Simulation summary

Within r2SCAN+rVV10, monoclinic SbBO₃ (C2/c) is found to have a formation energy per atom of -1.94 eV/atom.

Within r2SCAN, Ba3InRu2O9 (P-3m1) is found to have a formation energy per atom of -2.14 eV/atom.

triclinic V₇O₁₃ (P1) was studied in r2SCAN+U, where its formation energy per atom equals -2.48 eV/atom. In the lab, V7O13 (P-1) shows a formation enthalpy of -4811.5 kJ/mol (298 K).

Within r2SCAN+rVV10, monoclinic RbCdAuS₂ (P2/c) is found to have a formation energy per atom of -0.83 eV/atom.

Within r2SCAN, monoclinic Rb₃TcN₃ (P2₁/c) is found to have a formation energy per atom of -0.34 eV/atom.

triclinic NaAc(SO₄)₂ (P-1) was studied in r2SCAN, where its formation energy per atom equals -2.29 eV/atom.

monoclinic K₃NaFeCl₆ (C2/c) was studied in r2SCAN+U+rVV10, where its formation energy per atom equals -1.96 eV/atom.

Within r2SCAN, tetragonal Hf₅Pd₃ (P4/mmm) is found to have a formation energy per atom of -0.53 eV/atom.

tetragonal CsW₂O₆ (I4₁/amd) was studied in r2SCAN+U, where its formation energy per atom equals -2.26 eV/atom.

Within r2SCAN, orthorhombic Rb₅KF₇ (Cmcm) is found to have a formation energy per atom of -2.64 eV/atom.

Within r2SCAN, tetragonal PtCu₂Zn₄ (I4/mmm) is found to have a formation energy per atom of -0.22 eV/atom.

Within r2SCAN+U+rVV10, orthorhombic VIBr₃ (Pmn2₁) is found to have a formation energy per atom of -0.66 eV/atom.